DFT results

At the r²SCAN+rVV10 level, monoclinic P2 Sb1 Te3 Y6 (C2/m) shows a ⟨q_Bader⟩(Y) of 1.73 e, a ⟨q_Bader⟩(Sb) of -1.81 e, a ⟨q_Bader⟩(P) of -2.13 e and a ⟨q_Bader⟩(Te) of -1.43 e.

At the r²SCAN shifted to the HSE06 gap level, tetragonal Bi1 Mo1 Na1 O8 S1 (I-4) shows a direct absorption edge (α = 1 μm⁻¹) of 4.78 eV, a theoretical onset energy in excess of the band gap Eg of 0.24 eV, a direct absorption edge (α = 10 μm⁻¹) of 4.94 eV, an α_direct at λ = 589 nm of 0.00 per μm and an ideal solar cell efficiency for a 0.5 μm thick absorber with direct absorption only of 0.0 %.

According to r2SCAN meta-GGA, rhombohedral Gd1 O3 Sc1 (R-3) has an electron DOS effective mass of 11 m₀, a CB effective density of states at room temperature of 9.2e+20 cm^-3, an energy separation to the next conduction band of the same spin of 0.03 eV, an effective mass of holes of 3.1 m₀, a DOS effective mass m*_DOS (holes) of 9.9 m₀ and a NV (300 K) of 7.8e+20 cm^-3.

At the r²SCAN+rVV10 level, trigonal Cl6 Cs1 Th1 Tl1 (P-31c) shows an average electron effective mass of 1.30 m₀.